Calculated properties

trigonal TaNbN [P3m1] was studied in r²SCAN (remark: without LO-TO splitting), where its maximum zone-center phonon frequency (no LO-TO splitting) equals 543 cm^-1.